[r2SCAN] Mg3P2 (magnesium phosphide) in P-3m1, neutral interstitial O, 30-atom cell: largest shift of a host atom = 0.579 Å
[PBE] BC8 silicon, neutral interstitial O, 32-atom cell: largest shift of a host atom = 0.410 Å